Simulation summary

Crystal; Symmetry; Case; Method; Result
ordered SiTe0.5Se1.5; Cm; p-type carriers; r2SCAN + spin-orbit coupling; "Seebeck coefficient at 300 K (doping 1e+18 per cm³) 619 μV/K; Seebeck coefficient at 300 K (doping 1e+19 per cm³) 422 μV/K; Seebeck coefficient at 300 K (doping 1e+20 per cm³) 231 μV/K; Seebeck coefficient at 300 K (doping 1e+21 per cm³) 73 μV/K"
LiSmGe (lithium samarium germanide); P-62m; -; DFT (r2SCAN); "mean on site force constant (Li) 46 N/m; mean on site force constant (Sm) 100 N/m; mean on site force constant (Ge) 91 N/m"
NiPdGe (nickel palladium germanide); P4/nmm; -; DFT (r2SCAN); "mean linear thermal expansion (100 K) 8.3 ppm/K; mean linear thermal expansion (200 K) 11.3 ppm/K; mean linear thermal expansion (300 K) 12.2 ppm/K; mean linear thermal expansion (400 K) 12.5 ppm/K; mean linear thermal expansion (500 K) 12.7 ppm/K; mean linear thermal expansion (700 K) 12.8 ppm/K"
β-SrAl2O4; P63; -; DFT (r2SCAN); "mean on site force constant (Sr) 103 N/m; mean on site force constant (Al) 475 N/m; mean on site force constant (O) 272 N/m"